First-principles data

With transition-state theory on rev-vdW-DF2//r²SCAN+rVV10, we obtain for methoxo(methyl)bis(methylcyclopentadienyl)hafnium adsorbed on a full inhibitor layer of trimethoxy(propyl)silane (bound by Si(nPr)(OMe)3 + H* → SiC5H13O2* + CH4O; 2.8 per nm²), less one molecule per cell, on non-crystalline SiO2 with 4.1 surface OH groups per square nanometer (1.45 nm² cell) (remark: not checked against measurements; one patch of a glass that a learned potential made; the slab has a lower form; with estimated vibrations) a Arrhenius activation energy of molecular desorption (250 °C) of 0.66 eV, a log10 of the rate constant of molecular desorption in s⁻¹ (150 °C) of 10.9 and a log10 of the rate constant of molecular desorption in s⁻¹ (250 °C) of 12.4.

With transition-state theory on r²SCAN+rVV10, we obtain for HfCl4 adsorbed on a full inhibitor layer of diethyl sulfide (bound by Et2S → C2H5S* + C2H5*; 2.5 per nm²) on bare Ru(0001) (1.57 nm² cell) (remark: not checked against measurements; the inhibitors move aside, over an unknown barrier; with estimated vibrations) a Arrhenius activation energy of molecular desorption (250 °C) of 1.65 eV, a log10 of the prefactor of molecular desorption in s⁻¹ (250 °C) of 17.6, a log10 of the rate constant of molecular desorption in s⁻¹ (150 °C) of -2.1, a log10 of the rate constant of molecular desorption in s⁻¹ (250 °C) of 1.7 and a log10 of the rate constant of molecular desorption in s⁻¹ (350 °C) of 4.2.

Calculations on bis(ethylbenzene)molybdenum adsorbed on a full inhibitor layer of acetic acid (bound by AcOH + NH2* → C2H3O2* + NH3; 4.3 per nm²) on amorphous Si3N4 with 4.3 NH2 and 4.3 NH per nm² (1.16 nm² cell) with transition-state theory on optB88-vdW//r²SCAN+rVV10 (remark: not checked against measurements; crowded by its periodic images; one patch of a glass that a learned potential made; the slab has a lower form; with estimated vibrations) yield a Arrhenius activation energy of molecular desorption (250 °C) of 1.12 eV, a log10 of the rate constant of molecular desorption in s⁻¹ (150 °C) of 5.1, a log10 of the rate constant of molecular desorption in s⁻¹ (250 °C) of 7.7 and a log10 of the rate constant of molecular desorption in s⁻¹ (350 °C) of 9.4.

With transition-state theory on rev-vdW-DF2//r²SCAN+rVV10, we obtain for 1,3-diisopropylimidazol-2-ylidene adsorbed on bare (110) face of tungsten (1.13 nm² cell) (remark: this method missed its lab check on desorption) a Arrhenius activation energy of molecular desorption (250 °C) of 3.55 eV, a log10 of the rate constant of molecular desorption in s⁻¹ (150 °C) of -22.3, a log10 of the rate constant of molecular desorption in s⁻¹ (250 °C) of -14.2, a log10 of the rate constant of molecular desorption in s⁻¹ (350 °C) of -8.7 and a log10 of the rate constant of molecular desorption in s⁻¹ (450 °C) of -4.8.

With transition-state theory on rev-vdW-DF2//r²SCAN+rVV10, we obtain for bis(cyclopentadienyl)cobalt adsorbed on amorphous Al2O3 with 7.2 OH per nm² (1.11 nm² cell) (remark: not checked against measurements; one patch of a glass that a learned potential made; the slab has a lower form) a Arrhenius activation energy of molecular desorption (250 °C) of 0.66 eV, a log10 of the rate constant of molecular desorption in s⁻¹ (150 °C) of 9.1, a log10 of the rate constant of molecular desorption in s⁻¹ (250 °C) of 10.6, a log10 of the rate constant of molecular desorption in s⁻¹ (350 °C) of 11.6 and a log10 of the rate constant of molecular desorption in s⁻¹ (450 °C) of 12.3.